First-principles data

Tl₃Cd₈In₂Te₅F₁₁ (P4̄m2, no. 115), carriers: holes
functional: HSE06 with spin-orbit coupling where it matters, at 300 K
hole density-of-states effective mass (HSE06): 2.77 mₑ